DFT results

compound	system	theory	remark	d_min(Hf–O) [Å]	longest Hf–O bond length [Å]	internuclear distance of the hafnium-fluorine bond [Å]	interatomic distance of the Hf-C bond (substrate to adsorbate) [Å]
amorphous HfO2 with 6.7 F per nm²	surface Hf atom (bonded to 5 O and F, and to C of the adsorbate; 3.4 Å below the adsorbate-free surface's top heavy atom) beside intact adsorbed Ru(EtCp)2, coverage 0.84 per nm²	r2SCAN+rVV10	one small patch, and a learned potential made the glass; the surface is metastable, as it has a lower form	1.95	2.51	2.09	2.87